HSE predicts that interstitial oxygen near the interface between amorphous HfO2 and the underlying amorphous SiO2 (distance to interface 2 = 3.4 Å, in a-HfO2, CN(O) = 2 at q = +2, CN(Hf) = 4 at q = -2) (remark: one site in one model; a metastable level; includes a wider rearrangement of the stack; the defect moves or rebonds away from this site; this method missed its lab check; includes rebonding) has a Franck–Condon (vertical) transition level from charge -1 to -2, above Ev of a-HfO2 of 4.05 eV, an E_rel (q: -1 → -2, after the vertical transition) of 2.45 eV, a Franck–Condon (vertical) transition level from charge -2 to -1, above Ev of a-HfO2 of 0.25 eV, an E_rel (q: -2 → -1, after the vertical transition) of 1.35 eV and a mass-weighted structural difference between the equilibrium geometries in charge states -1 and -2 of 18.3 amu^½ Å.